compound  space group  method  mean bond length at the Sr site for 6-fold coordination [angstrom]
BaSr4Te5  C2/m  DFT (PBEsol)  3.320
Ba2SrO3  No. 63  r2SCAN meta-GGA  2.620